{"compound": "Pt3Sn2", "space_group": "Pnma", "system": "(001) surface plane, 8.8 Å film", "method": "r2SCAN", "mean distance to the nearest neighbour [Å]": 2.681, "distance between the film's outermost nuclei [Å]": 6.990, "shortest distance between two atoms [Å]": 2.590}
{"compound": "Heusler Cu2InY", "space_group": "Fm-3m", "system": "(110) surface plane, 9.2 Å film", "method": "r2SCAN", "remark": "doubtful: the cells may differ in a second way, such as a distortion that only some of them made, so their differences needn't come from the stated change", "mean distance to the nearest neighbour [Å]": 2.716, "distance between the film's outermost nuclei [Å]": 8.106, "shortest distance between two atoms [Å]": 2.555}
{"compound": "Ir3Sc2Y", "space_group": "P4/mmm", "system": "(110) surface plane, 4.6 Å film", "method": "r2SCAN", "mean distance to the nearest neighbour [Å]": 2.685, "distance between the film's outermost nuclei [Å]": 2.593, "shortest distance between two atoms [Å]": 2.636}
{"compound": "double perovskite La2LiO6Re", "system": "(010) surface plane, 11.3 Å film", "method": "r2SCAN", "mean distance to the nearest neighbour [Å]": 2.004, "distance between the film's outermost nuclei [Å]": 10.61, "shortest distance between two atoms [Å]": 1.747}
{"compound": "BaCd2Cs2O4", "space_group": "C2/m", "system": "(010) surface plane, 4.0 Å film", "method": "HSE06", "mean distance to the nearest neighbour [Å]": 2.254, "distance between the film's outermost nuclei [Å]": 2.888, "shortest distance between two atoms [Å]": 2.030}
{"compound": "CaAg2GeF8", "space_group": "Cmmm", "system": "(010) surface, 7.6 Å film", "method": "HSE06", "mean distance to the nearest neighbour [Å]": 1.984, "distance between the film's outermost nuclei [Å]": 6.553, "shortest distance between two atoms [Å]": 1.799}
{"compound": "Li2SiZn", "space_group": "F-43m", "system": "(110) surface plane, 4.2 Å film", "method": "PBEsol", "mean distance to the nearest neighbour [Å]": 2.485, "distance between the film's outermost nuclei [Å]": 2.630, "shortest distance between two atoms [Å]": 2.411}
{"compound": "Mn3Te8V", "space_group": "R-3m", "system": "atomically thin sheet, 1 layer", "method": "r²SCAN+rVV10", "mean distance to the nearest neighbour [Å]": 2.697, "height between the outermost atoms [Å]": 3.199, "lattice constant a [Å]": 7.553}